crystal  space group  functional  mean atomic volume [Å3/atom]
Mg2CdTeSe2  No. 36  B3LYP  30